MGGAC run on Sr₂Cs₄Cl₄IBr₃ in No. 38 finished: optical absorption threshold at 10 per micron = 6.516 eV, refractive index at a wavelength of 193 nm = 2.103
HSE06 hybrid DFT run on Pb₅S₂SeTe₂ in No. 107 (remark: doubtful) finished: optical absorption threshold at 10 per micron = 1.534 eV
HSE06+D3(BJ) run on TiPtO4 in C2/m finished: optical absorption threshold at 10 per micron = 3.742 eV, reflectivity at 589 nm = 19.36 %, refractive index at a wavelength of 589 nm = 2.571, optical constant k at λ = 589 nm = 0.000, refractive index at a wavelength of 193 nm = 2.899, optical constant k at λ = 193 nm = 1.495
HSE06+D3(BJ) run on W2MoS2Se2Te2 in P3m1 finished: optical absorption threshold at 10 per micron = 1.627 eV, reflectivity at 589 nm = 38.54 %, refractive index at a wavelength of 589 nm = 3.962, optical constant k at λ = 589 nm = 1.078, refractive index at a wavelength of 193 nm = 1.793, optical constant k at λ = 193 nm = 2.262
AM05 run on LaBi2O4Cl in P4/mmm, +1% biaxial strain in the (001) plane finished: optical absorption threshold at 10 per micron = 3.403 eV, reflectivity at 589 nm = 20.79 %, refractive index at a wavelength of 589 nm = 2.674, optical constant k at λ = 589 nm = 0.064, refractive index at a wavelength of 193 nm = 1.829, optical constant k at λ = 193 nm = 1.980
rev-vdW-DF2 run on tetrafluorogermane (GeF₄) in No. 217, P = 3 GPa finished: optical absorption threshold at 10 per micron = 5.516 eV, reflectivity at 589 nm = 4.186 %, refractive index at a wavelength of 589 nm = 1.514, optical constant k at λ = 589 nm = 0.000, refractive index at a wavelength of 193 nm = 1.698, optical constant k at λ = 193 nm = 0.315
r2SCAN meta-GGA run on InNbO4 in P2/c, +0.5% uniaxial strain along [010] finished: optical absorption threshold at 10 per micron = 4.201 eV, reflectivity at 589 nm = 15.62 %, refractive index at a wavelength of 589 nm = 2.307, optical constant k at λ = 589 nm = 0.000, refractive index at a wavelength of 193 nm = 1.937, optical constant k at λ = 193 nm = 1.300
GW (G0W0 from HSE06) run on HgAu₂SiS₃Se in No. 8 finished: optical absorption threshold at 10 per micron = 3.102 eV, reflectivity at 589 nm = 23.43 %, refractive index at a wavelength of 589 nm = 2.876, optical constant k at λ = 589 nm = 0.037, refractive index at a wavelength of 193 nm = 2.018, optical constant k at λ = 193 nm = 1.778
HSE06 hybrid DFT run on Ca2GeSe4 in Cmmm, on the lattice of Ca2SnSe4 finished: optical absorption threshold at 10 per micron = 1.975 eV, reflectivity at 589 nm = 21.65 %, refractive index at a wavelength of 589 nm = 2.592, optical constant k at λ = 589 nm = 0.575, refractive index at a wavelength of 193 nm = 2.221, optical constant k at λ = 193 nm = 1.986
rSCAN run on beta-silver gallate finished: optical absorption threshold at 10 per micron = 3.276 eV, reflectivity at 589 nm = 13.07 %, refractive index at a wavelength of 589 nm = 2.095, optical constant k at λ = 589 nm = 0.247, refractive index at a wavelength of 193 nm = 1.931, optical constant k at λ = 193 nm = 0.702
r²SCANh run on Al₂GaIn₃As₆ in No. 8, under biaxial strain of -1.2% in the (001) plane finished: optical absorption threshold at 10 per micron = 2.560 eV, reflectivity at 589 nm = 31.04 %, refractive index at a wavelength of 589 nm = 3.499, optical constant k at λ = 589 nm = 0.235, refractive index at a wavelength of 193 nm = 1.835, optical constant k at λ = 193 nm = 2.732
DD-r²SCANH run on YLa₃Cd₂O₈ in No. 38 finished: optical absorption threshold at 10 per micron = 5.420 eV, reflectivity at 589 nm = 13.09 %, refractive index at a wavelength of 589 nm = 2.134, optical constant k at λ = 589 nm = 0.000, refractive index at a wavelength of 193 nm = 2.816, optical constant k at λ = 193 nm = 0.757
DFT-LDA run on β-SnS in Cmcm finished: optical absorption threshold at 10 per micron = 1.263 eV, reflectivity at 589 nm = 56.35 %, refractive index at a wavelength of 589 nm = 5.319, optical constant k at λ = 589 nm = 2.968, refractive index at a wavelength of 193 nm = 1.045, optical constant k at λ = 193 nm = 2.041; vs measured: SnS (orthorhombic): refractive index 3.6 (single crystal, infrared, extrapolated to zero wavelength, excluding lattice and free-carrier parts, infrared reflection)
TASK run on GaAgSO in No. 7, P1 ordering, 50% unlike pairs finished: optical absorption threshold at 10 per micron = 3.273 eV, reflectivity at 589 nm = 16.48 %, refractive index at a wavelength of 589 nm = 2.366, refractive index at a wavelength of 193 nm = 2.305, optical constant k at λ = 193 nm = 1.068
HSE06 hybrid DFT run on NaKPo in No. 129 finished: optical absorption threshold at 10 per micron = 3.155 eV, reflectivity at 589 nm = 18.70 %, refractive index at a wavelength of 589 nm = 2.517, optical constant k at λ = 589 nm = 0.113, refractive index at a wavelength of 193 nm = 1.334, optical constant k at λ = 193 nm = 1.667
evGW0@r²SCAN run on Bi2CN2O2 in P-3m1 finished: optical absorption threshold at 10 per micron = 3.352 eV, reflectivity at 589 nm = 18.96 %, refractive index at a wavelength of 589 nm = 2.542, optical constant k at λ = 589 nm = 0.000, refractive index at a wavelength of 193 nm = 2.554, optical constant k at λ = 193 nm = 2.089
rMGGAC run on C₆H₁₂N₂O₄ in No. 2 finished: optical absorption threshold at 10 per micron = 4.270 eV, reflectivity at 589 nm = 6.475 %, refractive index at a wavelength of 589 nm = 1.683, optical constant k at λ = 589 nm = 0.000, refractive index at a wavelength of 193 nm = 1.625, optical constant k at λ = 193 nm = 0.005
rev-vdW-DF2 run on Zn₂PbSrO₂S₂ in No. 156 finished: optical absorption threshold at 10 per micron = 2.988 eV, reflectivity at 589 nm = 23.37 %, refractive index at a wavelength of 589 nm = 2.872, optical constant k at λ = 589 nm = 0.002, refractive index at a wavelength of 193 nm = 2.115, optical constant k at λ = 193 nm = 1.786
LAK run on Ge₂SeTe in No. 8 finished: optical absorption threshold at 10 per micron = 1.494 eV, reflectivity at 589 nm = 47.85 %, refractive index at a wavelength of 589 nm = 5.075, optical constant k at λ = 589 nm = 1.421, refractive index at a wavelength of 193 nm = 0.998, optical constant k at λ = 193 nm = 2.249
r²SCAN+rVV10 run on 2H-tungsten(IV) telluride, -1.5% uniaxial deformation along [11-20] (remark: doubtful) finished: optical absorption threshold at 10 per micron = 1.492 eV
r²SCAN0 run on TaLu₂LaO₇ in No. 63, under biaxial strain of +1.5% in the (001) plane finished: optical absorption threshold at 10 per micron = 6.866 eV, reflectivity at 589 nm = 10.56 %, refractive index at a wavelength of 589 nm = 1.963, optical constant k at λ = 589 nm = 0.000, refractive index at a wavelength of 193 nm = 2.441, optical constant k at λ = 193 nm = 0.006
HSE06 hybrid DFT run on Nb₃KRb₂O₉ in No. 156, P = 6 GPa finished: optical absorption threshold at 10 per micron = 4.681 eV, reflectivity at 589 nm = 13.54 %, refractive index at a wavelength of 589 nm = 2.164, optical constant k at λ = 589 nm = 0.000, refractive index at a wavelength of 193 nm = 2.402, optical constant k at λ = 193 nm = 1.206
r2SCAN meta-GGA run on TiZrCa₂O₆ in No. 123 finished: optical absorption threshold at 10 per micron = 3.781 eV, reflectivity at 589 nm = 15.38 %, refractive index at a wavelength of 589 nm = 2.291, optical constant k at λ = 589 nm = 0.000, refractive index at a wavelength of 193 nm = 2.601, optical constant k at λ = 193 nm = 1.375
r2SCAN meta-GGA run on OsLaRa₂O₆ in No. 225, under biaxial strain of +3% in the (001) plane, other dimensions fixed finished: optical absorption threshold at 10 per micron = 3.085 eV, reflectivity at 589 nm = 17.29 %, refractive index at a wavelength of 589 nm = 2.424, optical constant k at λ = 589 nm = 0.002, refractive index at a wavelength of 193 nm = 2.553, optical constant k at λ = 193 nm = 1.320